When a (110)-oriented slab of Sn3AsTe2 (around 12 Å in thickness, indices relative to the ordered structure's axes, outermost Sn exchanged for Hf) is calculated with HSE06 hybrid DFT, the calculated smallest direct gap is 0.199 eV.

We ran HSE06 hybrid DFT on the (100) face of CaBiO2I (space group I4mm) (slab thickness = 8.0 Å) and found that its calculated smallest direct gap is 3.133 eV.